Simulation summary

Calculations on Al$_{6}$CON$_{4}$ (P2$_{1}$, No. 4) with HSEsol yield a volume of 10 Å³ per atom.